{"formula": "tetragonal dititanium nitride", "sg": "P4₂/mnm", "case": "indium diffusing by the vacancy mechanism, on the Ti sublattice, in a pair with one Ti vacancy", "xc": "DFT (r2SCAN)", "In magnetic moment in the lowest-energy configuration [μ_B]": 0, "defect-induced volume change upon relaxation, lowest-energy state [Å3]": 2.7, "shortest In–N interatomic distance in the most stable configuration [Å]": 2.48, "shortest In–Ti interatomic distance in the most stable configuration [Å]": 2.77}
{"formula": "hydroxylated monoclinic HfO₂(1̄11) with 2.3 terminal and 2.3 bridging OH/nm²", "case": "reaction O-H* + HfI4 → O-HfI3* + HI (first ligand exchange), surface supercell of 1.31 nm²", "xc": "rev-vdW-DF2//r2SCAN+rVV10", "remark": "r2SCAN+rVV10 missed its lab check on barriers; a higher saddle may lie on the way; a lower path may exist; other bonds change too; the path ends above the lowest product, and the step's own rise may be far lower", "effective energy barrier including the desorption step (largest climb from any state to any later state) [eV]": 1.08}
{"formula": "α-cristobalite SiO₂(101) surface with 4.9 single silanol groups per nm²", "case": "surface O atom (bonded to Si, and to V of the adsorbate; 0.3 Å below the adsorbate-free surface's top heavy atom) beside the adsorbed product of the step O-H* + VO(OiPr)3 → O-V(OH)(OiPr)3*, surface coverage 0.61 nm⁻²", "xc": "r2SCAN on r2SCAN+rVV10 geometries", "remark": "the product may have lower forms", "Bader atomic charge q(O) in the electronic ground state [e]": -1.37, "Bader charge on core-ionised O, counting the hole's positive charge [e]": -0.83}
{"formula": "S substituting for Si at the coincidence interface of B20 CoSi(001) with bcc Ta(110)", "case": "one solute atom per 1.15 nm², matched at 6:15 surface cells, rotated by 1°, Ta strained by 2.7% and -3.2%", "xc": "RPBE", "remark": "the same calculation in r2SCAN missed its lab check; an idealized interface, with no sites tried inside the Ta; the interface was relaxed in a higher electronic state; the host has moments that may be an artifact; the conductor would break within itself first", "change in ideal work of separation per segregant atom, Rice-Wang thermodynamic model, segregant on the CoSi fracture surface (negative if embrittling) [eV]": -0.69}
{"formula": "zinc-blende gallium(III) phosphide", "sg": "F4̄3m", "case": "zinc diffusing interstitially, path: the lowest for long-range travel, charge +2", "xc": "DFT (PBEsol)", "remark": "not checked against measurements", "lowest principal component of the activation elastic dipole tensor, transition state minus the orientation average of the ground state (positive if the crystal expands) [eV]": -1.4, "ΔP2 (ΔP1 ≤ ΔP2 ≤ ΔP3), principal values of the saddle-point elastic dipole minus the orientation-averaged ground-state dipole, positive = expansive [eV]": 1.0, "ΔP_max, largest principal elastic dipole of the transition state after subtracting the orientation-averaged ground-state dipole (positive for dilatation of the crystal) [eV]": 1.0}
{"formula": "amorphous Si₃N₄ with 4.3 NH₂/nm² and 4.3 NH/nm²", "case": "band of the antisymmetric N-H stretch of hydrogen-bonded NH2 bonded to Si (one mode per cell) at the reacting site after the step N-H* + Hf(NMe2)4 → N-Hf(NMe2)3* + HNMe2, simulation cell of 1.2 nm²", "xc": "DFT (PBEsol)", "remark": "not checked against measurements; one small patch, and a learned potential made the glass; the product may have lower forms; rough, from few k-points", "IR band intensity per simulation cell (sum over both field directions parallel to the surface) [km/mol]": 130}
{"formula": "amorphous Al2O3 on amorphous In3GaZn2O8", "case": "Al atom (bonded to 3 O at 1.74 to 1.80 Å and 1 N at 1.80 Å; bonded to the added N; 0.4 Å into the amorphous Al2O3 from the interface) at an O vacancy with added N (charge -1; 0.1 Å into the amorphous In3GaZn2O8 from the interface) in a stack", "xc": "r2SCAN ΔSCF on HSE06 geometries", "remark": "atoms' shifts narrowly missed their lab check; one small model of the interface; the frozen core made Al's shifts 12% off in test molecules", "Al 2p chemical shift from the average binding energy in the bulk-like region of the amorphous Al₂O₃ in the absence of the defect [eV]": -0.99}
{"formula": "orthorhombic dinickel silicide", "sg": "Pnma", "case": "argon diffusing interstitially, kick-out configuration with Ar in place of Si at the energy minimum, taken at the highest saddle for 3D migration, with 4 Ni and 2 Si around Ar and host Si away from the lattice positions", "xc": "DFT (r2SCAN)", "energy ħω of the lower of the two Ar modes transverse to the diffusion path (frozen lattice) [meV]": 27, "ħω of Ar (stiffer of two modes perpendicular to the path, fixed host) [meV]": 30}
{"formula": "amorphous indium gallium zinc oxide with an atomic ratio of In:Ga:Zn = 3:2:1", "case": "Zn atom (bonded to 5 O at 2.00 to 2.12 Å), no defects, quench #4", "xc": "LAK on r2SCAN geometries", "remark": "such values missed their lab check; a learned potential made the glass; the sign means little, as η is near 1", "C_Q(⁶⁷Zn) [MHz]": 14.3}
{"formula": "reactant complex (RC) of the silylation CoCl₂(g) + SiH₂Cl₂(g) → Co(SiHCl₂)Cl(g) + HCl(g)", "case": "total spin 3/2", "xc": "PBE0-D3(BJ)//ωB97X-D3(BJ)", "remark": "not checked against measurements", "enthalpy relative to the separated reactants at 298 K [kJ mol⁻¹]": -40.7}
{"formula": "cobalt interstitial in amorphous TeO₂", "case": "charge q = +1, EF − E_VBM = Eg/2, mean of the per-cell minimum-energy sites", "xc": "DD-PBE0 on r2SCAN geometries", "remark": "not checked against measurements; a learned potential made the glass; charge or spin leaves the guest in some cells", "solution energy (atomic Co reference) [eV]": -4.10}
{"formula": "H₂O₂/NH₃-mediated oxidation of the Ge-Ge bond of GeH(GeH₃)₂-GeH₃ (cluster model for Ge) in water", "case": "microsolvated by 3 additional waters, 1 M etchant with its components preassociated, oxidation in a single step", "xc": "r2SCAN-D4/SMD//B3LYP-D4", "remark": "this method missed its lab check", "Gibbs free energy of association of the separated reactants into the reactant complex at 25 °C [kJ mol⁻¹]": 22.2, "ΔGTS relative to separated reactants, 2 Ge-O bond formations, Ge-Ge scission and O-O scission, 25 °C [kJ mol⁻¹]": 102.4, "G_rel of the product complex (25 °C, reference: infinitely separated reactants) [kJ mol⁻¹]": -308.4}
{"formula": "amorphous indium gallium zinc oxide with an atomic ratio of In:Ga:Zn = 1:3:2", "case": "O atom (bonded to 1 In, 1 Ga and 2 Zn; 2.88 Å from the defect) at interstitial H (charge +1; as a hydroxyl; nearest metals Ga at 2.3 Å, Ga at 2.4 Å, Zn at 2.5 Å, Zn at 2.9 Å and Ga at 3.1 Å)", "xc": "DFT (r2SCAN)", "remark": "not checked against measurements; a learned potential made the glass; includes a lasting rearrangement of the glass; without the cell's charged background, about 0.2 eV higher per unit of positive charge; with the core hole its sign may differ", "initial-state O 1s core-level shift (CLS) from the mean O binding energy in the defect-free film [eV]": -0.10, "initial-state O 1s core-level shift (CLS) from the same atom's binding energy in the pristine structure [eV]": -0.04}
{"formula": "wurtzite ZnO(0001) sandwiched between short-circuited N-terminated MoN(0001) electrodes", "case": "8 cation planes thick, NiAs-type MoN strained to fit the film, abrupt single-domain model, at the interface that the polarization points away from", "xc": "r2SCAN+rVV10", "remark": "not checked against measurements; an electrode reconstructed", "interfacial O–N contact density (O in the film, N in the electrode) [per nm²]": 3.7, "closest O(film)···N(electrode) contact [Å]": 1.38, "mean contact distance d(O_film–N_electrode) [Å]": 1.38, "interfacial Zn–N contact density (Zn in the film, N in the electrode) [per nm²]": 3.7, "closest Zn(film)···N(electrode) contact [Å]": 2.26, "mean contact distance d(Zn_film–N_electrode) [Å]": 2.26}
{"formula": "cubic titanium mononitride", "sg": "Fm3̄m", "case": "type-B close-packed step edge with a triangular microfacet on the Ti-terminated (111) face, (553) vicinal surface, unreconstructed, single-layer step, terrace 11.2 Å, lowest-energy edge termination in PBEsol at midway chemical potentials, lowest-coordinated atom Ti with 3 neighbours, nonstoichiometric with +0.67 N per period w.r.t. bulk and terraces", "xc": "r2SCAN+rVV10 on rescaled PBEsol geometries", "remark": "this method missed its lab check; run without spin, though a magnetic state lies lower; the unreconstructed terrace may be unstable against steps", "E_step per period (μ halfway between the pure-element limits) [meV]": -640, "step energy per unit length at chemical potentials midway between the pure-element limits [meV/Å]": -213.8, "step formation energy per period in the Ti-rich limit (μ_Ti of pure Ti) [meV]": 723, "step formation energy per period in the N-rich limit (μ_N of pure N) [meV]": -2004}
{"formula": "Co(CH₂CHCH₂)(CO)₃* → Co(CO)₃* + CH₂CHCH₂* step on a mixed Co/Si-terminated CoSi(100) slab carrying 6.4 co-adsorbed Cl per nm²", "case": "A = 1.56 nm²", "xc": "harmonic transition-state theory on RPBE//rev-vdW-DF2", "remark": "the surface itself rearranges; the layer rearranges into a higher form than its reference, and a lower one may exist; only an estimate, as no saddle converged; may be too fast, as any rise to the separated fragments isn't counted; the reactant is unbound in this method, so this means little", "log10(kf/s⁻¹) at 200 °C": -2.3, "log10(kf/s⁻¹) at 300 °C": 0.5, "log10(kf/s⁻¹) at 400 °C": 2.6}